Computed values

Formula & Space group & Method & avg. NN distance at the V site (6 neighbors) [Å] \\
\hline
TaVMoP$_3$ & Cm, monoclinic & DFT (r2SCAN) & 2.436 \\
ZrVSe$_2$Te$_2$ & P2/m, monoclinic & r2SCAN+rVV10 & 2.692 \\
W2VC3 & Cm & DFT (r2SCAN) & 2.163 \\